{"formula": "Ti₂Nb₂SeS", "sg": "Imma", "xc": "r²SCAN+D3(BJ)-ATM", "D(E) averaged from about 0.4 eV below to about 0.4 eV above EF [states/eV per atom]": 0.592}
{"formula": "In₄GaAlAs₆", "sg": "P3m1", "xc": "PBEsol", "GH [GPa]": 28.86, "Hill Young's modulus EH [GPa]": 74.47, "second-order elastic constant C11 [GPa]": 99.56, "second-order elastic constant C12 [GPa]": 42.94, "second-order elastic constant C13 [GPa]": 31.64, "second-order elastic constant C33 [GPa]": 121.3}
{"formula": "Heusler MnCo₂Ge", "case": "-4.5% biaxial strain in the (001) plane", "xc": "r²SCAN", "ρ [g/cm^3]": 9.197, "mean nearest-neighbor separation [angstrom]": 2.438, "minimum first-shell distance around Co [angstrom]": 2.438, "longest Co–X distance (X = first-shell neighbor) [angstrom]": 2.438, "strain along the (001) plane normal [%]": 5.773}
{"formula": "InGa₄P₄Sb", "sg": "R3m", "xc": "r²SCAN", "remark": "doubtful: the gap is so narrow that the bands may be inverted", "directionally averaged hole effective mass (harmonic mean) [m_0]": 0.181}
{"formula": "Mg₃ZnSe₄", "sg": "P4̄3m", "xc": "PET-OMAD-S (machine-learned potential)", "remark": "without LO-TO splitting", "ω_max(Γ) [cm^-1]": 297}
{"formula": "CuPt-ordered GaAlAs₂", "sg": "R3m", "xc": "LDA", "formation energy [eV atom⁻¹]": -0.39}
{"formula": "BaAg₂Sn₂", "sg": "I4/mmm", "case": "+1.5% biaxial strain in the (100) plane, other dimensions held", "xc": "PBEsol", "remark": "without LO-TO splitting", "ω_max(Γ) [cm^-1]": 145}
{"formula": "Sn₇Ge₃Pb₂", "sg": "P3m1", "xc": "r²SCAN", "mean atomic volume [Å3/atom]": 33.1}